DFT results

[r2SCAN+rVV10] hydrogen adatom on a clean ruthenium (0001) surface, at an adsorbate coverage of 0.99 per square nanometre: adsorbate net charge from Bader analysis = -0.29 e, work function change upon adsorption = 0.00 eV, absolute Hirshfeld spin moment of the adsorbate = 0.00 μB